First-principles data

- Cd₄S₂SeTe [I4̄m2, tetragonal]: r²SCAN (remark: doubtful) electronic density of states near the Fermi level (within about 0.2 eV) 0.072 states/eV per atom
- Bi₂GaIn [R3m, rhombohedral], with the lattice vectors of InGaSb₂: LDA electronic density of states near the Fermi level (within about 0.2 eV) 0.083 states/eV per atom